DFT-r2SCAN gives stannite copper cadmium tin sulfide (biaxial ε∥ = -1.2%, (001) plane) an ε⊥ (normal to the (001) plane) of 1.595 %.
r2SCAN+D3(BJ) predicts that Sn5MgO6 (P4mm) (+0.75% biaxial strain in the (001) plane) has an ε⊥ (normal to the (001) plane) of -0.722 %.
DFT-PBEsol predicts that HfGeO4 (I41/a) (-1.5% biaxial strain in the (001) plane) has an ε⊥ (normal to the (001) plane) of 1.285 %.
DFT-PBE predicts that NbP (I41md) (+2% biaxial strain in the (001) plane) has an ε⊥ (normal to the (001) plane) of -1.934 %.